With rev-vdW-DF2, we obtain for the band of the Si-O stretch of O bonded to Hf and Si (mixed with the Hf-O stretch of O bonded to Hf and Si; one mode per cell) at the reacting site before the step O-HfI3* + H2O → O-HfI2(OH)* + HI (earlier: HfI4 binds at O-H and loses I as HI) on SiO$_2$(101) (α-cristobalite, 4.9 single silanols/nm²) (cell area 1.6 nm²) (remark: such values missed their lab check in r2SCAN+rVV10) a harmonic frequency ω of 988 cm⁻¹.
Calculations on Sr on Hf's site next to Ti on Hf's site in monoclinic HfO2 (space group P21/c) (in its lowest form at each charge) with HSE (remark: the pair may not be bound; not checked against measurements) yield a (-2/-3) triple acceptor level above the valence band of 4.42 eV, a pressure coefficient of ε(-2/-3) − E$_V$ of 22 meV/GPa and a pressure dependence of the (-2/-3) level depth below E$_C$, d(E$_C$ − E$_T$)/dP of -22 meV/GPa.